Simulation summary

Calculations on Cu(OH)F (space group Pc) with GGA-PBEsol yield an energy width of the frontier d-orbital band of 1.53 eV, a t_max (frontier d bands) of 0.160 eV, an effective lattice dimensionality set by the strong intersite hopping amplitudes of 2 and a frontier d-level spread of 0.00 eV.

With r2SCAN meta-GGA, we obtain for KCuAlF₆ (space group P4mm) (bands: r2scan) an energy width of the frontier d-orbital band of 2.07 eV, a t_max (frontier d bands) of 0.242 eV, an effective lattice dimensionality set by the strong intersite hopping amplitudes of 2 and a frontier d-level spread of 0.65 eV.

Calculations on spinel Cu2GeO4 (space group I41/amd) with GGA-PBEsol yield an energy width of the frontier d-orbital band of 1.24 eV, a t_max (frontier d bands) of 0.127 eV, an effective lattice dimensionality set by the strong intersite hopping amplitudes of 2 and a frontier d-level spread of 0.00 eV.

With GGA-PBEsol, we obtain for MoO₂(OH) (space group Cmc2₁) an energy width of the frontier d-orbital band of 2.28 eV, a t_max (frontier d bands) of 0.391 eV, an effective lattice dimensionality set by the strong intersite hopping amplitudes of 1 and a frontier d-level spread of 0.00 eV.

Calculations on KPdF₄ (space group C2/c) (bands: r2scan) with r2SCAN meta-GGA yield an energy width of the frontier d-orbital band of 2.31 eV, a t_max (frontier d bands) of 0.340 eV, an effective lattice dimensionality set by the strong intersite hopping amplitudes of 2 and a frontier d-level spread of 1.21 eV.

With r2SCAN meta-GGA, we obtain for Cs₂CuHgF₆ (space group I4/mmm) (bands: r2scan) an energy width of the frontier d-orbital band of 0.34 eV, a t_max (frontier d bands) of 0.035 eV, an effective lattice dimensionality set by the strong intersite hopping amplitudes of 2 and a frontier d-level spread of 0.00 eV.